Calculated properties

| compound | symmetry | method | result |
|---|---|---|---|
| C7H5Cl2N3 | P-1 | r2SCAN+rVV10 shifted to the HSE06 gap | principal refractive index at 589 nm (27° from a) 1.64; n (λ = 589 nm, E at 45° to c) 1.92; refractive index at 589 nm for light polarized in a second direction, also 45° from c 1.98 |
| Pb₂CdO₂Cl₂ | C2/m | r2SCAN+rVV10 shifted to the HSE06 gap | refractive index n at 589 nm for polarisation normal to (100) 2.19; refractive index along the c axis at 589 nm 2.19; RI at 589 nm (along b) 2.24 |
| BaPdO₃ | R3̄m | r2SCAN shifted to the HSE06 gap | no(589 nm) 2.80; refractive index along the c axis at 589 nm 2.96 |
| C15H19CoO | P-1 | r2SCAN+rVV10 shifted to the HSE06 gap | refractive index n at 32° from [010] (λ = 589 nm) 1.73; n (λ = 589 nm, E at 28° to c) 1.79; principal refractive index at 589 nm (16° from a) 1.98 |
| Pb2HgI4 | R-3m | r2SCAN shifted to the HSE06 gap with spin–orbit coupling | no(589 nm) 3.05; refractive index along the c axis at 589 nm 3.03 |
| InGeTaS5 | P-1 | r2SCAN shifted to the HSE06 gap | n (λ = 589 nm, E at 41° to c) 2.81; refractive index n at 11° from [010] (λ = 589 nm) 3.44; n (λ = 589 nm, E at 52° to c) 4.07 |
| ordered CuAlSe₁.₅S₀.₅ | C2 | r2SCAN shifted to the HSE06 gap | principal refractive index at 589 nm (11° from a) 2.63; RI at 589 nm (along b) 2.65; n (λ = 589 nm, E at 37° to c) 2.67 |
| AuPuBr₄ | C2/c | r2SCAN+rVV10 shifted to the HSE06 gap | n (λ = 589 nm, E at 27° to c) 1.88; refractive index n at 22° from [010] (λ = 589 nm) 1.90; principal refractive index at 589 nm (13° from a) 2.10 |